Simulation summary

formula, space group, system, functional, remark, substitution energy [eV]
alpha-NiMoO4, C2/m, "Al substituting for Ni (site 1 of 2), 1 in 4", r2SCAN meta-GGA, doubtful, -3.65